First-principles data

GGA-PBEsol run on cubic copper (Fm3̄m, No. 225), Mo solute atom at the (111) surface, Mo adatom bound to the {100}-microfaceted (A) step of unreconstructed (557), terrace width 12.4 Å, Mo spacing 7.6 Å along the step finished: Mo site moment, m(Mo) = 2.8 μ_B
RPBE on rescaled PBEsol geometries run on hexagonal elemental ruthenium (P6₃/mmc, No. 194), Mo solute atom at the (0001) surface, unreconstructed vicinal (011̄9), alternating A/B steps, avg. terrace width 10.5 Å, substitution site: top-layer Ru at base of close-packed A step (square microfacet), 1 Mo/8.1 Å of step finished: Mo site moment, m(Mo) = 0.0 μ_B